Calculated properties

Q: What does r2SCAN+rVV10 give for an As atom (bonded to 3 N, and to Cu of the surface) of intact adsorbed As(NMe2)3 on clean Cu(111) (adsorption density 1.14 nm⁻²)?
A: The shortest bond length As-N is 1.83 Å, the longest bond length As-N is 1.97 Å, the bond length As-Cu (to the surface) is 2.34 Å and the height above the adsorbate-free surface's top heavy atom is 2.4 Å.